Simulation summary

[r2SCAN meta-GGA] La2Sn5 in Cmmm: shear modulus G = 31 GPa, Young's modulus E = 79 GPa
[r2SCAN meta-GGA] NiHo2Si3 in #69: shear modulus G = 82 GPa, Young's modulus E = 198 GPa